Calculated properties

[DFT-r2SCAN] B2FeMn (#38), +1.5% (001) biaxial strain: lowest optical phonon at the zone centre (negative if imaginary) = 219.3 cm⁻¹
[DFT-r2SCAN] MgLaZn2Ga (I-4m2): resistivity at 300 K = 26.3 μΩ cm
[DFT-r2SCAN] Mg3O4Sr (#65): energy of formation = -2.78 eV per atom
[DFT (LDA)] AlAsCa2O6 (#225): energy of formation = -2.84 eV per atom